Q: What does ωB97X-D3(BJ) give for the gas-phase reaction In(CH3)(OH)2 + H2O → In(OH)3 + CH4?
A: The In-O distance (new bond in the first product) is 1.97 Å, the In-O Mayer bond order (new bond in the first product) is 1.04, the Hirshfeld charge on the In in the first product is 0.83 e, the H-C distance (new bond in the second product) is 1.10 Å and the H-C Mayer bond order (new bond in the second product) is 1.00.

Task: estimate the ωB97X-D3(BJ) result for the gas-phase reaction In(CH3O)Cl2 + CH3OH → In(CH3O)2Cl + HCl.
Answer: In-O distance (new bond in the first product) 1.95 Å, In-O Mayer bond order (new bond in the first product) 1.00, Hirshfeld charge on the In in the first product 0.78 e, H-Cl distance (new bond in the second product) 1.28 Å and H-Cl Mayer bond order (new bond in the second product) 0.99

Q: What does B3LYP-D4/C-PCM give for the second activated complex formed as H3PO4 splits the indium–oxygen bond of InF2(H2O)-OIn(OH)2(H2O) (a cluster mimicking In2O3) in aqueous solution (3 further explicit waters, etchant at 1 mol/L, a path on which the metal first binds the new group; at this point: In-O breaks and H transfer)?
A: The In-O distance (bond to the leaving group) is 2.405 Å and the magnitude of the imaginary frequency is 633 cm-1.